Calculated properties

crystal, space group, case, method, a_iso(¹⁴N) [MHz], ¹⁴N dipolar HFCC A_dip (A∥ = A_iso + 2A_dip) [MHz], e²Qq/h (¹⁴N) [MHz], Voronoi spin population of the atom [electrons]
h-boron nitride, P6₃/mmc, "complex of boron-site silicon and a boron vacancy defect, at the measured lattice, charge -1, spin 1/2, about C1 symmetry, nucleus: N with 2 B at 1.42 to 1.58 Å and 1 Si at 1.64 Å, part of the defect, 2.81 Å from the atom with the most spin", PBEsol on HSE06 geometries, -0.47, 0.43, -2.31, 0.006
wurtzite aluminum nitride, -, "complex of aluminum-site beryllium and aluminum-site zinc, charge -1, spin 1/2, about Cs symmetry, nucleus: N with 4 Al at 1.88 to 1.90 Å, 2.92 Å from the atom with the most spin, mean of 2 alike", PBEsol on HSE06 geometries, 1.57, 1.87, 0.17, 0.034